Simulation summary

Formula	Symmetry	Case	Theory	Remark	Result
Ba-doped polar orthorhombic ZrO2 (Pca2₁) with Ba on 6.25% of cation sites and charge-compensating vacancies on 3.12% of O sites	-	(111) film, biaxial strain ε = -2%, one quasi-random cation arrangement in a Zr30Ba2O62 cell	r2SCAN+rVV10	-	density (ρ) 6.154 g cm⁻³; effective polar-mode frequency 299 cm⁻¹
cubic BAs	F-43m	interstitial Fe, neutral, 2 unpaired electrons, 1e20 defects/cm³	HSE06 (partly with r2SCAN force constants) + T-matrix and Boltzmann transport	the same calculation in r2SCAN missed its lab check; leaves out scattering by the defect's spin or reorientation; from a small supercell, whose images affect the defect strongly	average rate of phonon scattering by defects at 1.5 THz from bond-stiffness changes alone 0.13 ns⁻¹; average rate of phonon scattering by defects at 2 THz from bond-stiffness changes alone 0.45 ns⁻¹; average rate of phonon scattering by defects at 3 THz from bond-stiffness changes alone 3.2 ns⁻¹; average rate of phonon scattering by defects at 4 THz from bond-stiffness changes alone 22 ns⁻¹; average rate of phonon scattering by defects at 6 THz from bond-stiffness changes alone 69 ns⁻¹; average rate of phonon scattering by defects at 8 THz from bond-stiffness changes alone 68 ns⁻¹
CCHCCHCHCHCO* fragmentation step giving CHCHCHCCHC* + CO* on an Rh(111) slab	-	-	optB88-vdW//rev-vdW-DF2	the same calculation in rev-vdW-DF2 missed its lab check	forward barrier E_a,fwd, referenced to the adsorbed reactant 0.74 eV
nonpolar Pbcn phase of HfO2 with 3.12% of the cations replaced by La, 3.12% by Gd and 1.56% of the O atoms removed for charge neutrality	-	0 GPa, Hf30LaGdO63 quasirandom supercell, single configuration	r2SCAN+rVV10	-	effective coordination number around La 5.5; mean bond length at La sites 2.378 Å; effective coordination number around Hf 5.7; mean bond length at Hf sites 2.078 Å; effective coordination number around Gd 5.9; mean bond length at Gd sites 2.273 Å
BN	F-43m	nitrogen vacancies, q = +3, no scattering by free electrons or holes	PBEsol (partly with r2SCAN force constants) + T-matrix and Boltzmann transport	the same calculation in r2SCAN missed its lab check on dopants that give free carriers; the defect's scattering is probably a little low; a lower structure may have been missed; this charge state may not be the stable one	lattice contribution to the thermal conductivity at 300 K with 1 × 10¹⁷ defects per cm³ 866 W/(m K); lattice component of the thermal conductivity at 300 K with 1 × 10¹⁸ defects per cm³ 844 W/(m K); phononic thermal conductivity at 300 K with 1 × 10¹⁹ defects per cubic centimetre 692 W/(m K); lattice thermal conductivity at 300 K for a defect concentration of 1 × 10²⁰ cm⁻³ 333 W/(m K); phonon heat conductivity for 1 × 10²¹ defects per cubic centimeter at 300 K 112 W/(m K)
Si(001)-(2×1):H surface, apart from the reacting sites	-	reaction CH3* + H* → CH4(g) (recombinative desorption) at the two atoms of one dimer (Si-CH3 and Ge-H), surface cell area 2.36 nm²	rev-vdW-DF2//r2SCAN+rVV10	r2SCAN+rVV10 missed its lab check on barriers; a higher saddle may lie on the way; other bonds change too; the surface rearranged as it relaxed	reaction barrier 2.36 eV; reverse reaction barrier relative to the adsorbed product state 1.18 eV
p(2×2) asymmetric-dimer reconstruction of clean Si(100)	-	intact adsorbed SiH(NMe2)3, at a coverage of 0.85/nm²	r2SCAN on r2SCAN+rVV10 geometries	at best metastable, as a reacted form is lower	change in vacuum level on adsorption (after minus before) -2.20 eV
freestanding (110)-oriented rutile TiO2 (P42/mnm) film 4 cation layers thick	-	2×1 surface unit cell, area 38 Å², HCl adsorbed on both sides, 2 on each	r2SCAN+rVV10	not checked against measurements; sensitive to the arrangement of H; the k-mesh can miss a band edge	ionisation potential averaged over the two faces 7.58 eV; electron affinity averaged over both surfaces 5.21 eV; calculated band gap E_g (counting any surface states) 2.37 eV
TiN (100), bare	-	reaction [C6H6N]* + MoOF4 → F* + [C6H6N]MoOF3* at a full inhibitor layer of aniline (bound by aniline → C6H6N* + ½ H2; 4.5 per nm²), 1.78 nm² surface unit cell	r2SCAN+rVV10	not checked against measurements; from a constrained structure, not a true saddle; the top may be a constrained point on the way into the layer	transition-state energy relative to the separated reactants 0.52 eV
adsorbed SiF on the (321) surface of molybdenum	-	1.11 nm² surface supercell	RPBE//rev-vdW-DF2	at best metastable in rev-vdW-DF2; a forced packing, past saturation	mean energy of formation per adspecies at a surface density of 12.6 nm⁻², relative to HF(g), SiH4(g) and H2(g) -1.63 eV
molecular O2 at an interstitial site in a-InGaZnO4 with a reduced density of 5.53 g/cm³	-	site beside a cavity, triplet O2 when q = 0, no metal–O bond at either end	HISS	a learned potential made the glass; not checked against measurements, and a related check on crystals missed; one site in one model; includes a lasting rearrangement of the glass	correlation energy U including structural relaxation -0.01 eV
fluorinated monoclinic HfO2(-111), with 18.3 F per nm²	-	ligand transfer F* + HI → I* + HF, which hands I to a top Hf atom (originally bonded to 5 F and 3 O), 1.31 nm² cell	rev-vdW-DF2//r2SCAN+rVV10	r2SCAN+rVV10 missed its lab check on barriers; a lower path may exist; the starting site has a lower form; the surface is metastable, as it has a lower form	activation barrier relative to the adsorbed state 1.06 eV; transition-state energy relative to the separated reactants 0.79 eV; activation energy of the reverse reaction, measured from the adsorbed products 0.36 eV; overall activation energy with desorption included, taken as the largest climb from any state to a later one 1.06 eV
isolated neutral N–Fe diatomic system	-	lowest electronic state found, relative to the separated-atom limit	scalar-relativistic Hartree-Fock	not checked against measurements	E_int at R = 0.4 Å 750.2 eV; E_int at R = 0.45 Å 542.0 eV; E_int at R = 0.5 Å 391.0 eV; E_int at R = 0.6 Å 201.1 eV; E_int at R = 0.7 Å 106.7 eV; E_int at R = 0.8 Å 59.56 eV
beta-Si3N4	-	C-C pair (C(N)–C(Si)), charge +2, C1 but nearly Cs symmetry, local vibrational mode: the 3rd highest of 3, shared by the defect's C and C, in a phonon gap	HSE06 at r2SCAN's lattice	its lab check passed, but had no case like this; may lie within the host's longitudinal optical band	harmonic wavenumber 784 cm⁻¹
gas-phase dissociative ionization e⁻ + GaH2(OEt) → GaH(OEt)⁺ + H + 2 e⁻	-	-	CCSD(T)//ωB97X-D3(BJ)	not checked against measurements	thermochemical onset at 0 K 10.31 eV
interstitial molecular O2 in amorphous indium zinc oxide (In:Zn = 1:2)	-	at a site beside a void where it rests at charge -1 as a superoxide ion, with O bonded to Zn at 2.08 Å, Zn at 2.15 Å, Zn at 2.49 Å, and O bonded to In at 2.22 Å, In at 2.47 Å	HSE06	a learned potential made the glass; not checked against measurements, and a related check on crystals missed; one site in one model; includes a lasting rearrangement of the glass	(-1/-2) CTL below the CBM 0.49 eV
polar o-Hf0.5Zr0.5O2 with 25% of the cations replaced by Ti	-	stress-free, one Hf12Zr12Ti8O64 SQS, homogeneous ferroelectric reversal along the tetragonal-mediated path	LDA	not checked against measurements; the tetragonal structure is no minimum here, so the path may pass by others	polarization reversal barrier 50.3 meV per formula unit; energy of the switched state referenced to the as-built state, dopants staying on the same sites -7.4 meV per formula unit; P_sp (half the switching charge along c) 58.7 μC/cm²
amorphous In-Ga-Zn-O (In:Ga:Zn = 4:2:3)	-	O atom (bonded to 1 In, 1 Ga and 1 Zn at 1.83 to 2.21 Å) (the lower in coupling of 2 such), pristine, quenched model 3	LAK on r2SCAN geometries	such values missed their lab check; a learned potential made the glass	¹⁷O quadrupole coupling constant (C_Q) 2.24 MHz
reaction Ru(EtCp)(dmpd)* + O* → Ru(cyclo[C(CH2CH3)CCHCHCH])(dmpd)* + OH* on Ru(10-15)	-	dmpd: 2,4-dimethylpentadienyl	rev-vdW-DF2	this method puts whole depositions too far uphill	reaction energy for separately adsorbed reactants and products -1.21 eV
AlHf	Cmcm	Al excess of 0.2 at.%	PBEsol + dilute-defect thermodynamics	the same calculation in r2SCAN missed its lab check on diffusion in compounds; a lower path may exist	E_a,eff(V_Al, ∥b, 300 °C), formation + migration 8.03 eV; E_a,eff(V_Hf, ∥b, 300 °C), formation + migration 4.26 eV; effective activation energy for diffusion along b via the Al antisite-vacancy pair at 300 °C (formation + migration) 4.04 eV; effective activation energy for diffusion along b via the Hf antisite-vacancy pair at 300 °C (formation + migration) 7.03 eV; effective E_a of diffusion by the divacancy mechanism at 300 °C, b direction, sum of formation and migration energies 6.80 eV; effective activation energy for diffusion via Hf interstitials along the b axis at 300 °C (formation + migration) 6.04 eV
gas-phase reaction AlEt2Cl + HF → AlEt2F + HCl	-	-	transition-state theory on PBE0-D3(BJ)	not checked against measurements; the saddle lies below the separated products; the reactants first form a complex; the barrier from the reactants' complex may be much higher	log10 of the pseudo-first-order rate coefficient (s⁻¹) at 200 °C under 100 Pa of the co-reactant 6.8; log10 of the pseudo-first-order rate coefficient (s⁻¹) at 300 °C under 100 Pa of the co-reactant 6.0; log10 of the pseudo-first-order rate coefficient (s⁻¹) at 400 °C under 100 Pa of the co-reactant 5.5
the reaction CHCH2OH* → CCH2OH* + H* on Co(0001)	-	-	r2SCAN+rVV10//rev-vdW-DF2	the same calculation in rev-vdW-DF2 missed its lab check	forward barrier E_a,fwd, referenced to the adsorbed reactant 0.49 eV
supported Mn cluster of 3 atoms on α-SiO2(101) (cristobalite) with 4.9 single SiOH/nm²	-	lowest-energy structure found, unreacted with the surface	r2SCAN+rVV10	this method missed its lab check; rests on an intact structure that is metastable against reacting with the surface	cluster binding energy per atom vs. separated adatoms on the surface (positive = bound) 0.57 eV; detachment energy of one atom to an isolated adatom 1.16 eV; average energy per atom needed to remove all atoms of the cluster from the surface to vacuum as free atoms 1.01 eV
C2H6 on p(2×2)-O/Ir(111), 0.25 ML O in fcc hollows	-	intact molecule, surface coverage 0.98 nm^-2	r2SCAN+rVV10	not checked against measurements	adsorption energy (negative if bound) -0.47 eV
additional copper atom in the amorphous ZnSnO3 matrix	-	lowest-energy site per supercell, averaged over supercells	r2SCAN	not checked against measurements; a learned potential made the glass	(+2/+1) CTL above the VBM 0.90 eV
O_i in a-In-Ga-Zn-O (In:Ga:Zn = 2:3:1)	-	at a site where it rests at charge 0 as a peroxide ion, with O bonded to Ga at 2.06 Å, Ga at 2.24 Å, In at 2.28 Å, and O bonded to In at 2.19 Å, In at 2.45 Å	HISS	a learned potential made the glass; not checked against measurements, and a related check on crystals missed; one site in one model	(0/-2) CTL below the CBM 1.09 eV; (0/-2) CTL above the VBM 2.54 eV
gas-phase dissociative ionization e⁻ + Te(vinyl)Cl → TeCl + C2H3⁺ + 2 e⁻	-	-	CCSD(T)//ωB97X-D3(BJ)	not checked against measurements	thermochemical onset at 0 K 11.23 eV
bare C54-phase TiSi2(001)	-	reaction Hf(NMe2)4 → C8H23HfN4* + H* (by C-H scission; Hf(NMe2)4 = tetrakis(dimethylamido)hafnium) at a full inhibitor layer of bis(dimethylamino)dimethylsilane (bound by SiMe2(NMe2)2 → SiC4H12N* + C2H6N*; 1.3 per nm²), supercell area 1.57 nm², p_gas = 10 Pa	transition-state theory on r2SCAN+rVV10	not checked against measurements; the slab has a lower form; with estimated vibrations	Arrhenius activation energy of the reaction from the adsorbed state at 250 °C 1.57 eV; log10 of the frequency factor for reaction of the adsorbed molecule in s⁻¹ at 250 °C 8.1; log10(k/s⁻¹) from the adsorbed state at 250 °C -7.0; log10 of the reaction probability per surface collision at 250 °C -20.5
ferroelectric orthorhombic ZrO2	-	substitutional Ba impurity at the Zr site (Ba(Zr))	r2SCAN with HSE06 band edges + a polaron self-interaction correction	such peaks were too low in GaN	free-to-bound emission peak (radiative electron capture, initial q = -1) 2.80 eV
gaseous ZnBr2⁻	-	doublet, anion of: zinc dibromide	ωB97X-D3(BJ)	-	ZPE correction 0.031 eV
pristine Pt(111)	-	one impact of a neutral 4 eV Xe atom, projectile launched 45° from the normal, aimed to miss one top-layer platinum atom by 1.84 Å and another by 1.91 Å, 0 K substrate	r2SCAN molecular dynamics	not checked against measurements; one trajectory, not a mean	number of slab bonds that remain broken 0.00
the gas-phase dissociation SnH2(iPr) → SnH2 + iPr	-	-	PBE0-D3(BJ)//ωB97X-D3(BJ)	not checked against measurements	bond dissociation energy at 0 K 1.39 eV